First-principles data

| Crystal | Space group | Case | Method | Remark | Result |
|---|---|---|---|---|---|
| orthorhombic iron tetraboride | - | (010) slab, 10.5 Å slab | r2SCAN+rVV10 | doubtful: the cells may be in different spin or electronic states, so their differences needn't come from the stated change | density of electronic states g(E) within roughly 0.2 eV on either side of the Fermi level 0.270 states/eV per atom |
| rock-salt hafnium(III) nitride | - | - | LDA | - | density of electronic states g(E) within roughly 0.2 eV on either side of the Fermi level 0.311 states/eV per atom; average electron speed at the Fermi level 10.74 10⁵ m/s |
| SeTeZr | P3m1 | 2D form, 3-layer stack | r2SCAN | - | density of electronic states g(E) within roughly 0.2 eV on either side of the Fermi level 0.185 states/eV per atom |
| NbWSe4 | Pmmn | sheet, 1 layer | PBE | - | density of electronic states g(E) within roughly 0.2 eV on either side of the Fermi level 0.581 states/eV per atom |